Computed values

With RPBE on rescaled PBEsol geometries, we obtain for the step along [-12-10] on the (10-10) surface of Ru (P63/mmc) (unreconstructed, terrace ending in a close pair of planes, one layer high, from the vicinal (30-31) surface with terraces 12.7 Å wide, second lowest-energy edge termination in PBEsol, whose least coordinated atom is Ru with 6 neighbours) (remark: such dipoles came out smaller than the few measured ones) a step dipole per period along the edge (positive values lower the work function) of 0.286 D.